DFT results

With r2SCAN meta-GGA, we obtain for Pt4NiAu (P4/mmm) a length of lattice vector a of 2.773 angstrom, a lattice parameter c of 11.65 angstrom, a mass density of 19.21 g cm⁻³, a mean nearest-neighbour (NN) spacing of 2.685 angstrom and a shortest interatomic distance of 2.597 angstrom.
Calculations on TiCoNiZn (F-43m) with DFT (PBEsol) yield a length of lattice vector a of 5.757 angstrom.
Calculations on ordered Hf0.5Ti0.5Zn (P4/mmm) with r2SCAN meta-GGA yield a length of lattice vector a of 3.207 angstrom and a lattice parameter c of 6.381 angstrom.
Calculations on rhenium substituting for tungsten in WO3 (P4/nmm) (1 out of 8) with r2SCAN meta-GGA yield a length of lattice vector a of 5.331 angstrom, a lattice parameter c of 3.911 angstrom, a mean dopant–neighbour distance over the 6 closest atoms of 1.889 angstrom and a relative variation of the volume per atom of -0.821 %.